First-principles data

Within r2SCAN ΔSCF on r2SCAN+rVV10 geometries, a Si atom (in C2H8NSi; bonded to 2 H and N, and to O of the surface) of the adsorbed product of the step O-SiH(NMe2)2* → O-SiH2(NMe2)* + MeN=CH2 (earlier: SiH(NMe2)3 binds at O-H and loses NMe2 as HNMe2) on a-SiO2 with OH coverage of 4.1 nm⁻² (surface coverage 0.69 nm⁻²) (remark: its lab check passed, but had no case like this; one small patch, and a learned potential made the glass; the surface is metastable, as it has a lower form; the product may have lower forms) is found to have a core-level Si 2p3/2 binding energy (from the vacuum level of the adsorbate-free surface, calibrated to one measured line) of 107.63 eV, a core-level Si 2p3/2 binding-energy shift (relative to the substrate's own line) of -1.23 eV, an initial-state part of the Si 2p3/2 shift (relative to the substrate's own line) of -1.24 eV and a final-state (screening) part of the Si 2p3/2 shift (relative to the substrate's own line) of 0.01 eV. Within transition-state theory on rev-vdW-DF2//r2SCAN+rVV10, the reaction H* + H* → H2(g) (recombinative desorption) at neighbouring atoms of two dimers in one row (Si-H and Si-H) on otherwise clean Si0.25Ge0.75(001)-(2×1) (2.51 nm² surface cell) (remark: r2SCAN+rVV10 missed its lab check on barriers; one random arrangement of the alloy) is found to have a log10 of the rate constant of crossing the barrier in s⁻¹ (300 °C) of -2.2, a log10 of the rate constant of crossing the barrier in s⁻¹ (400 °C) of 0.1 and a log10 of the rate constant of crossing the barrier in s⁻¹ (500 °C) of 1.8. the gas-phase dissociative electron attachment e⁻ + HfF4(py) → HfF4⁻ + pyridine (py: pyridine) was studied in r2SCAN-D4//ωB97X-D3(BJ) (remark: not checked against measurements), where its thermochemical threshold energy at 0 K equals 0.68 eV. the gas-phase proton-transfer reaction MoO2F2 + HCl → MoO2ClF + HF was studied in PBE0-D3(BJ)//ωB97X-D3(BJ) (remark: the same calculation in ωB97M-V missed its lab check on activation energies), where its activation enthalpy at 298 K (from separated reactants, singlet path) equals 31.3 kJ/mol. A S dopant on an O site (S_O) in InGaZnO4 (indium gallium zinc oxide) (P2/m) (cation-ordered structure, O site coordinated by 1 Ga + 3 In, average distance 2.15 Å, total magnetic moment 0 μB for q = +6 and 1 μB for q = +5, metastable configuration for q = +6) was studied in r2SCAN + one-dimensional multiphonon theory with HSE06 coupling (remark: it has rearranged away from the named sites; the same atoms are lower as another defect; one charge is never the lowest (negative U); an unsure charge correction; the carrier changes its orbital on the way; from an extrapolated curve; near or past the s-wave limit, so it only shows fast capture; such values missed their lab check badly, and real capture can be far faster), where its direct multiphonon capture cross-section at 300 K (electron capture at charge +6) equals 1.2e-12 cm². Within DFT (PBEsol), Pca21 Y:ZrO2 (6.25% Y on the cation sublattice, 1.56% compensating V_O on the O sublattice, dopants filling adjacent (001) cation planes in sequence) (mechanically free, Zr30Y2O63 cell, homogeneous polarization reversal along the pathway through the tetragonal polymorph) (remark: not checked against measurements) is found to have a switching barrier of 20.6 meV per formula unit and an energy of the reversed state relative to the start, with the dopants left in place of 6.4 meV per formula unit. Within r2SCAN+rVV10 on rev-vdW-DF2 geometries, an ordered monolayer of the alcohol C18H38O (R-OH → RO* + H*, R = octadecyl, H* on a surface anion) on (001) face of bare monoclinic WO3 (remark: this kind of calculation missed its lab check; at one density or more, protons moved, so the layer isn't quite the equation's product) is found to have a packing density with the lowest energy per molecule (out of 1.84 and 3.69) of 3.69 molecules/nm². Within rev-vdW-DF2, OH-covered Si-terminated tetragonal MoSi2(112) (surface cell area 1.24 nm²) (remark: the surface itself rearranges) is found to have a work function (6.5 per nm²) of 4.11 eV, a mean Bader charge per adsorbate (6.5 per nm²) of -0.81 e, a work function (9.7 per nm²) of 4.35 eV, a mean Bader charge per adsorbate (9.7 per nm²) of -0.82 e, a work function (11.3 per nm²) of 4.38 eV and a mean Bader charge per adsorbate (11.3 per nm²) of -0.81 e. a 5-layer stack of BN in Ab Bc Cb Bc Ca stacking (stacking notation starts at the bottom, capitals mark anions) was studied in HSE06 on r2SCAN+rVV10 geometries (remark: not checked against measurements), where its conduction band minimum relative to the vacuum above (at M) equals -0.925 eV, its share of the conduction band minimum on layer 1 from the bottom equals 7 %, its share of the conduction band minimum on layer 2 from the bottom equals 25 %, its share of the conduction band minimum on layer 3 from the bottom equals 40 %, its share of the conduction band minimum on layer 4 from the bottom equals 22 % and its share of the conduction band minimum on layer 5 from the bottom equals 6 %. Within LC-ωPBE-D3(BJ)/SMD//B3LYP-D4, the aqueous cleavage of the Si-N bond of Si(SiH3)(NH2)2-NHSiH3 (a cluster model of silicon-rich nitride) by acid hydrolysis with H3O⁺ (3 further explicit waters, etchant at 1 mol/L, associative path) (remark: this method missed its lab check; the change with temperature is unreliable; probably overstates the barrier, as another protonated group would leave first; ωB97M-V's Si-N barriers are far below those from measured etch rates) is found to have a log10 of the Eyring rate per bond in s⁻¹ (80 °C, 1 mol/L of etchant) of 3.3 and a log10 of the Eyring rate per bond in s⁻¹ (160 °C, 1 mol/L of etchant) of 4.8. the aqueous equilibrium [Ge(OH)4] + C2H6O2 ⇌ [Ge(C2H5O2)(OH)3] + H2O (ligand, in any protonation state: ethylene glycol) was studied in LC-ωPBE-D3(BJ)/SMD//B3LYP-D4 with no outer waters (remark: not checked against measurements, and ωB97M-V/SMD's mean absolute error on binding constants is 8.1 log units), where its log10 of the equilibrium constant at 25 °C equals -1.9. a Pca2_1 Hf0.5Zr0.5O2 (101) slab in vacuum (10 cation layers) (clean slab, c as the polar axis, Hf layers alternating with Zr layers) was studied in r2SCAN+rVV10 (remark: the same calculation in HSE06 missed its lab check; the k-mesh can miss a band edge), where its ionisation energy (from the bulk band edge, polarization's positive face) equals 5.25 eV and its ionisation energy (from the bulk band edge, polarization's negative face) equals 8.01 eV. Within r2SCAN+rVV10//rev-vdW-DF2, the (211) surface plane of VAl3 (vanadium trialuminide) (I4/mmm) (outer planes as cut: Al/V/Al/Al at depths of 0.0/0.4/0.8/1.2 Å, axes: 3.8 × 3.8 × 8.3 Å) (remark: not checked against measurements) is found to have a work function of 4.11 eV. the oxidative addition reaction Ru(CO)4 + H2 → RuH2(CO)4 in the gas phase was studied in ωB97X-D3(BJ), where its H-H distance (broken bond, in the product) equals 2.15 Å, its H-H Mayer bond order (broken bond, in the product) equals 0.00, its Ru-H distance (new bond in the product) equals 1.63 Å, its Ru-H Mayer bond order (new bond in the product) equals 0.81 and its Hirshfeld charge on the Ru in the product equals 0.17 e. Within r2SCAN on r2SCAN+rVV10 geometries, Ti in place of Ga at the 180° domain wall on (10-10) in wurtzite GaN (the zigzag inversion boundary IDB*, charge +1, one defect per 99 Å² of wall) (remark: not checked against measurements; uncorrected for its images' field, which can attract the wall) is found to have a binding energy to the wall (positive if they attract) of 0.137 eV and a size of its energy difference between the two domains of 0.000 eV. Within ωB97X-D3(BJ), gaseous AlFBr⁻ (singlet, anion of: bromofluoroaluminium) is found to have a Hirshfeld charge on the Al atom of -0.13 e, a Hirshfeld charge on the F atom of -0.40 e and a Hirshfeld charge on the Br atom of -0.48 e. A free-standing 1.09 nm thick (111) film of RuSi (Pm-3m) (13 atomic layers, both faces Si-terminated) was studied in RPBE on rescaled r2SCAN geometries (remark: this method missed its lab check on elements' work functions), where its work function equals 5.00 eV. the gas-phase reaction In(allyl)Me2 → InMe2 + allyl was studied in a collision-limit estimate on r2SCAN-D4//PBE0-D3(BJ) (remark: not checked against measurements), where its log10 of an upper bound on the high-pressure rate constant in s⁻¹ (200 °C) equals -1.1, its log10 of an upper bound on the high-pressure rate constant in s⁻¹ (300 °C) equals 2.4 and its log10 of an upper bound on the high-pressure rate constant in s⁻¹ (400 °C) equals 4.8. Within DFT (r2SCAN), an O atom (bonded to 3 In and 1 Ga; 2.77 Å from the defect) at an O vacancy holding one H (charge +1; as H on metal; the missing O was bonded to 3 In and 1 Ga; nearest metals Ga at 2.1 Å, In at 2.2 Å, In at 2.3 Å, In at 2.6 Å and Zn at 3.6 Å) in a-In–Ga–Zn–O with cation ratio In:Ga:Zn = 3:2:1 (remark: not checked against measurements; a learned potential made the glass; without the cell's charged background, about 0.2 eV higher per unit of positive charge; with the core hole its sign may differ) is found to have an initial-state O 1s binding-energy shift (relative to its element's mean in the defect-free film) of 0.27 eV and an initial-state O 1s binding-energy shift (relative to the same atom without the defect) of -0.04 eV. the CH3NHCCH2 adsorbate on Ru(0001) was studied in RPBE//rev-vdW-DF2 (remark: the same calculation in rev-vdW-DF2 missed its lab check), where its formation energy (against CH4(g), NH3(g) and H2(g)) equals 3.50 eV. Within ωB97M-V//ωB97X-D3(BJ), the gas-phase dissociative ionization e⁻ + SiCl2(OtBu) → SiCl(OtBu)⁺ + Cl + 2 e⁻ (remark: not checked against measurements) is found to have a thermochemical threshold energy at 0 K of 11.37 eV. A freestanding 1.84 nm (111) film of CoSi2 (cobalt disilicide) (Fm-3m) (slab of 18 atomic layers cleaved to leave Si 0.77 Å above the underlying Co plane on each face) was studied in RPBE on rescaled r2SCAN geometries (remark: not checked against measurements), where its excess energy over the bulk crystal (0 K) equals 0.117 eV/atom and its excess energy per nominal surface area (0 K) equals 1.35 J/m². Within LC-ωPBE-D3(BJ)/SMD//B3LYP-D4, the aqueous cleavage of the Y-O bond of YCl2(H2O)-OY(OH)2(H2O) (a cluster model of Y2O3) by HCl (3 further explicit waters, etchant at 1 mol/L, its parts already together, an alternative to the lowest path found, a path on which the metal first binds the new group) (remark: this method missed its lab check; the metal has fewer neighbors than in many solids, so may react far more easily than its film; the metal may hold too few waters; ωB97M-V's barriers on metals are below measured ones; forms with a further bridge, which can be much lower, were left out) is found to have a Gibbs energy barrier at 25 °C (largest rise from the reactants or any minimum reached first) of 64.2 kJ/mol. Within ωB97M-V//PBE0-D3(BJ), the gas-phase reaction Te(tBu)2 + HF → Te(tBu)F + isobutane (remark: not checked against measurements) is found to have a reaction enthalpy at 298 K of -6.2 kJ/mol, a Gibbs energy of reaction at 298 K and 1 bar of -18 kJ/mol, a Gibbs energy of reaction at 500 K and 1 bar of -26 kJ/mol and a Gibbs energy of reaction at 700 K and 1 bar of -34 kJ/mol.